Within r²SCAN on r²SCAN+rVV10 geometries, a polar o-phase (Pca21) Hf0.5Zr0.5O2 (100) film with 6 layers of metal ions and vacuum on both sides (-1.5% in-plane biaxial strain, no adsorbates, polar axis along [001], Hf and Zr on alternating planes) (remark: not checked against measurements) is found to have an E_surf (mean of both faces, relative to the equally strained crystal) of 1.6 J/m², a formation energy from unstrained monoclinic (P21/c) bulk of 499.7 meV per cation, a parent-crystal energy at the film's strain, referenced to the bulk monoclinic P21/c phase at zero strain of 82.1 meV per cation and a difference in vacuum energy level, positively poled face minus negatively poled face of -0.20 eV.
Within HSE06 on r²SCAN+rVV10 geometries, an unsupported (110) slab of rutile TiO2 (space group P42/mnm) containing 4 cation layers (1 adsorbed NH3 per face in a 2×1 cell (38 Å²)) (remark: not checked against measurements) is found to have an E_surf (mean of both faces, relative to the crystal and free NH3 at 0 K) of 0.1 J/m² and an energy of adsorption on the initially bare film, per NH3 (negative when energetically favoured) of -0.898 eV.